1. MeCHO adsorbed on bare Cu(111), coverage 1.14 per nm², intact: rev-vdW-DF2 (remark: the same calculation in r2SCAN+rVV10 missed its lab check) adsorption energy (negative if bound) -0.36 eV
2. gaseous Ru(O)H⁺, triplet, cation of: hydridooxoruthenium: PBE0-D3(BJ)//ωB97X-D3(BJ) (remark: the singlet is spin-contaminated, so the true gap may differ much; a ground state's spin is unsure) electronic energy of the singlet relative to the triplet 0.14 eV
3. amorphous-phase InGaZnO4, H atom (neighbours Zn at 1.66 Å (which has 3 O), In at 1.95 Å (4 O); nearest O at 2.75 and 2.78 Å) at an O vacancy holding two H (charge 0; as two H on metals; the missing O was bonded to 3 In and 1 Zn; nearest metals In at 2.1 Å, In at 2.3 Å, Zn at 2.3 Å, In at 2.4 Å and Zn at 2.9 Å): r2SCAN (remark: such values missed their lab check, which had only other elements; a learned potential made the glass; includes a lasting rearrangement of the glass) quadrupole coupling C_Q of ²H 0.048 MHz, field-gradient asymmetry η 0.65
4. gas-phase reaction SiH3N(CH3)2 + Al(CH3)3 → SiH2(CH3)(N(CH3)2) + AlH(CH3)2: CCSD(T)//ωB97X-D3(BJ) (remark: not checked against measurements) reaction enthalpy at 298 K -2.5 kJ/mol